First-principles data

Calculations on the reaction O-[C3H9Si]* + TaCl5 → O-TaCl4* + [C3H9Si]Cl at a full inhibitor layer of (dimethylamino)trimethylsilane (bound by SiMe3(NMe2) + H* → SiC3H9* + C2H7N; 2.8 per nm²) on amorphous SiO₂ surface with an OH density of 4.1 nm⁻² (supercell area 1.45 nm², p_gas = 10 Pa) with transition-state theory on optB88-vdW//r²SCAN+rVV10 (remark: not checked against measurements; an unconfirmed saddle; one patch of a glass that a learned potential made; the slab has a lower form; with estimated vibrations) yield an Arrhenius activation energy of the reaction from the adsorbed state at 400 °C of 1.55 eV, a log10 of the rate constant from the adsorbed state in s⁻¹ at 400 °C of 2.8, a common logarithm of the rate coefficient for the reverse process (per second) at 400 °C of 4.5 and a log10 of the reaction probability per surface collision at 400 °C of -9.5. With transition-state theory on ωB97M-V//r²SCAN+rVV10, we obtain for the reaction [C5HF6O2]* + Mo(CO)6 → [C5HF6O2]Mo(CO)5* + CO at a full inhibitor layer of hexafluoroacetylacetone (enol) (bound by Hhfac + NH2* → C5HO2F6* + NH3; 1.7 per nm²) on a-Si₃N₄ with 4.3 NH₂/nm² and 4.3 NH/nm² (supercell area 1.16 nm², p_gas = 10 Pa) (remark: not checked against measurements; its edge-sharing tetrahedra may be unusually reactive; one patch of a glass that a learned potential made; the slab has a lower form; with estimated vibrations) an Arrhenius activation energy of the reaction from the adsorbed state at 250 °C of 1.62 eV, a log10 of the rate constant from the adsorbed state in s⁻¹ at 250 °C of -3.4, a common logarithm of the rate coefficient for the reverse process (per second) at 250 °C of 7.7 and a log10 of the reaction probability per surface collision at 250 °C of -16.1. Calculations on the reaction SiMe2Cl2 → SiC2H6* + Cl* + Cl* (in which further bonds part too; SiMe2Cl2 = dichlorodimethylsilane) on clean W(110) (supercell area 1.13 nm², p_gas = 10 Pa) with transition-state theory on rev-vdW-DF2//r²SCAN+rVV10 (remark: this method missed its lab check on sticking probabilities) yield an Arrhenius activation energy of the reaction from the adsorbed state at 250 °C of 0.37 eV, a log10 of the rate constant from the adsorbed state in s⁻¹ at 250 °C of 8.6 and a log10 of the reaction probability per surface collision at 250 °C of -2.1.